Co₂AlSi₂ (cobalt aluminum silicide) (space group P3̄m1), As replacing Si, 1/18 substitution; BEEF-vdW; density of states within about 0.4 eV of the Fermi level 0.337 states/eV per atom
intermetallic Au₂SnBi(100) slab (space group Pmmn), t_film = 8.8 Å; GGA-PBEsol; surface energy 0.71 J/m2
CrSbSe(001) slab (space group P2₁3), t_film = 9.4 Å; HSE06 hybrid DFT; calculated band gap 0.46 eV
Ir2PdNi (space group R-3m), (11-20) surface, 6.7 Å film; SOGGA (remark: doubtful: it includes the strain energy of another functional's geometry); surface energy 2.96 J/m2
ZrTaSi (zirconium tantalum silicide) (space group P4/nmm), neutral missing Ta atom, simulation box of 24 atoms; r²SCAN+rVV10+SOC; density of states within about 0.4 eV of the Fermi level 0.530 states/eV per atom
intermetallic PtCu₆(101̄1) slab (space group R3̄m), t_film = 6.9 Å; GGA-PBEsol; density of states within about 0.2 eV of the Fermi level 0.323 states/eV per atom
B2 RhGa (space group Pm-3m); vdW-DF2; density of states within about 0.4 eV of the Fermi level 0.430 states/eV per atom
Sc5Ir3 (space group P63/mcm), neutral O interstitial, 32-atom cell, Ir-rich; SevenNet-l3i5 (machine-learned potential); formation energy -4.12 eV
CaZrO₃ (calcium zirconium oxide) (space group R3c), (112̄0) surface plane, t_film = 8.4 Å; HSE06 hybrid DFT; calculated smallest direct gap 5.129 eV
MnC₄N₆ (manganese(II) dicyanamide) (space group P4₂/mnm); GGA-PBEsol (remark: not the ground state); shear modulus (Hill average) 8.01 GPa; Young's modulus (Hill average) 22.04 GPa; elastic constant C11 20.74 GPa; elastic constant C12 18.90 GPa
Y6PSe3S2 (space group C2/m), (010) surface, 11.8 Å film; HSE06 hybrid DFT; density of states within about 0.2 eV of the Fermi level 0.329 states/eV per atom
ZrTaW₂C₄ (zirconium tantalum tungsten carbide) (space group P2₁/m); HSE06 hybrid DFT (remark: doubtful: it includes the strain energy of another functional's geometry); formation energy -0.36 eV/atom